Calculated properties

Compound & Symmetry & Method & Bulk modulus [GPa] \\
\hline
AgBiO$_3$ & R$\bar{3}$, #148 & DFT-r2SCAN & 90 \\
Ba$_2$ScPt$_4$Ga$_3$ & P$\bar{4}$m2, #115 & DFT-r2SCAN & 83 \\
Y$_3$PdZn$_3$Ge$_2$ & P$\bar{6}$2m, #189 & DFT-r2SCAN & 90 \\
Eu$_3$Rh & Pnma, #62 & DFT-r2SCAN & 31 \\